{"compound": "In8PAs6Sb", "space_group": "Cm, monoclinic", "system": "neutral As vacancy (site 2 of 6), simulation box of 32 atoms", "method": "LDA", "theoretical ε(lowest unoccupied) − ε(highest occupied) [eV]": 0.000}
{"compound": "In2GaN3", "space_group": "C2221", "method": "BLYP", "theoretical ε(lowest unoccupied) − ε(highest occupied) [eV]": 0.180}
{"compound": "HfPt2Se3Te3", "space_group": "Cm, monoclinic", "system": "Cl-for-Te substitution (site 3 of 3), 1 in every 12 substituted", "method": "r2SCAN+D3(BJ)", "theoretical ε(lowest unoccupied) − ε(highest occupied) [eV]": 0.000}
{"compound": "In4Ga3As6Sb", "space_group": "Cm, monoclinic", "method": "SCAN+rVV10", "theoretical ε(lowest unoccupied) − ε(highest occupied) [eV]": 0.000}
{"compound": "ScIn6GaN8", "space_group": "Pm, monoclinic", "system": "neutral N self-interstitial, simulation box of 32 atoms", "method": "r2SCAN", "theoretical ε(lowest unoccupied) − ε(highest occupied) [eV]": 0.102}
{"compound": "hexagonal gadolinium oxide", "space_group": "P-3m1, trigonal", "system": "Er-for-Gd substitution, 1 in every 12 substituted", "method": "HSE06", "theoretical ε(lowest unoccupied) − ε(highest occupied) [eV]": 5.345, "M_tot per cell [μ_B]": 80, "highest spin moment of any atom [μ_B]": 6.844}
{"compound": "CdSn7O8", "space_group": "Amm2, orthorhombic", "system": "neutral Sn vacancy (site 3 of 5), simulation box of 32 atoms", "method": "SCAN+rVV10", "theoretical ε(lowest unoccupied) − ε(highest occupied) [eV]": 0.000}
{"compound": "Ru3Sn7", "space_group": "Im-3m, cubic", "system": "Zn-for-Sn substitution (7-fold site), 1 in every 28 substituted", "method": "PBEsol", "theoretical ε(lowest unoccupied) − ε(highest occupied) [eV]": 0.000}
{"compound": "Ge7Si5", "space_group": "Pm", "system": "neutral Ge vacancy (site 6 of 7), 24-atom cell", "method": "r2SCAN", "theoretical ε(lowest unoccupied) − ε(highest occupied) [eV]": 0.000}
{"compound": "4H-silicon carbide", "system": "As-for-C substitution (site 2 of 2), 25% As-doped", "method": "HSE06", "theoretical ε(lowest unoccupied) − ε(highest occupied) [eV]": 0.000}
{"compound": "KAuTe", "space_group": "P63/mmc, hexagonal", "method": "HSE06", "theoretical ε(lowest unoccupied) − ε(highest occupied) [eV]": 0.055}
{"compound": "Cd2HgSe3", "space_group": "R3, rhombohedral", "system": "neutral Cd on the Hg site (site 2 of 2), simulation box of 24 atoms", "method": "AM05", "theoretical ε(lowest unoccupied) − ε(highest occupied) [eV]": 0.144}
{"compound": "BeHg3Se2Te2", "space_group": "Pmm2, orthorhombic", "system": "neutral Be vacancy, simulation box of 32 atoms", "method": "PBEsol", "theoretical ε(lowest unoccupied) − ε(highest occupied) [eV]": 0.000}
{"compound": "Si6Ge5Sn", "space_group": "P-4m2", "system": "Sb substituting for Ge (site 3 of 3), 1 in 20", "method": "PBEsol", "theoretical ε(lowest unoccupied) − ε(highest occupied) [eV]": 0.000}
{"compound": "In3GaAl2As6", "space_group": "Cm, monoclinic", "system": "neutral Al on the As site (next to 1 Al and 3 In), simulation box of 36 atoms", "method": "HSE06", "theoretical ε(lowest unoccupied) − ε(highest occupied) [eV]": 0.000}
{"compound": "Sn2Ge7Si7", "space_group": "Pm, monoclinic", "system": "P-for-Sn substitution (next to 3 Ge and 1 Si), 1 in every 4 substituted", "method": "rMS-RPBEl", "theoretical ε(lowest unoccupied) − ε(highest occupied) [eV]": 0.000}
{"compound": "Nb4AsP3", "space_group": "Pc, monoclinic", "system": "neutral P on the As site, simulation box of 32 atoms", "method": "HSE06", "remark": "doubtful", "theoretical ε(lowest unoccupied) − ε(highest occupied) [eV]": 0.321}
{"compound": "zinc-blende mercury selenide", "space_group": "F-43m, cubic", "system": "Ti-for-Hg substitution, 1 in every 16 substituted", "method": "r2SCAN", "remark": "doubtful: the moment doesn't fit the electron count, so bands are partly filled on this k-mesh", "theoretical ε(lowest unoccupied) − ε(highest occupied) [eV]": 0.000}
{"compound": "β-mercury sulfide", "system": "Pb-for-Hg substitution, 12.5% Pb-doped", "method": "r2SCAN+rVV10", "theoretical ε(lowest unoccupied) − ε(highest occupied) [eV]": 0.000}
{"compound": "Ba3SSe2", "space_group": "P-3m1", "system": "N substituting for S, 1 in 4", "method": "PBEsol", "theoretical ε(lowest unoccupied) − ε(highest occupied) [eV]": 0.306}
{"compound": "Y3Sc4InN8", "space_group": "R3m, rhombohedral", "system": "neutral N vacancy (site 3 of 8), simulation box of 48 atoms", "method": "r2SCAN+D3(BJ)", "theoretical ε(lowest unoccupied) − ε(highest occupied) [eV]": 0.000}
{"compound": "Hg3SeTe2", "space_group": "P3m1, trigonal", "method": "M06-SX", "theoretical ε(lowest unoccupied) − ε(highest occupied) [eV]": 0.109}
{"compound": "W2SSeTe2", "space_group": "P3m1, trigonal", "system": "neutral W vacancy (next to 3 S and 3 Te), simulation box of 24 atoms", "method": "LDA", "theoretical ε(lowest unoccupied) − ε(highest occupied) [eV]": 0.000}
{"compound": "In3AlAs2Sb2", "space_group": "P3m1, trigonal", "system": "Te-for-Sb substitution (site 2 of 2), 1 in every 8 substituted", "method": "HSE06", "theoretical ε(lowest unoccupied) − ε(highest occupied) [eV]": 0.000}